Calculations on Zr on Al's site in Al3AsSe6 (P31m) with the study of a defect in HSE06 (with r2SCAN+rVV10's lattice and size correction) yield a Zr's donor level below the conduction-band bottom, by HSE06 of 1.41 eV, a defect's acceptor level by HSE06, above the valence-band top of 1.51 eV and a defect's deepest level by HSE06, from the nearer band edge of 1.27 eV.

With the study of a defect in HSE06 (with r2SCAN+rVV10's lattice and size correction), we obtain for Zr on Ac's site in AcCuTe2 (R-3m) a Zr's donor level below the conduction-band bottom, by HSE06 of 1.26 eV, a defect's acceptor level by HSE06, above the valence-band top of 2.46 eV and a defect's deepest level by HSE06, from the nearer band edge of 1.26 eV.

Calculations on the point defect Zr_{Al} in Al3AsSe3 (No. 36) with the study of a defect in HSE06 (with r2SCAN+rVV10's lattice and size correction) yield a Zr's donor level below the conduction-band bottom, by HSE06 of 1.02 eV, a defect's acceptor level by HSE06, above the valence-band top of 2.44 eV and a defect's deepest level by HSE06, from the nearer band edge of 1.02 eV.